Computed values

At the r2SCAN level, PtZn2Ga (space group P63/mmc) shows a wavelength of the reflectance dip of 710 nm and a dip reflectivity R_dip of 47 %.
At the r2SCAN+U shifted to the HSE06 gap level, sodium vanadyl phosphate (NaVO(PO₄)) (space group P2₁/c) shows a direct absorption onset at α = 1 μm⁻¹ of 3.22 eV, a computed optical absorption onset relative to Eg of 0.24 eV, a direct absorption onset at α = 10 μm⁻¹ of 4.87 eV, a 589 nm absorption coefficient due to k-conserving transitions of 0.00 per μm and a theoretical maximum power conversion efficiency of a 0.5 μm thick solar cell from direct absorption of 2.4 %.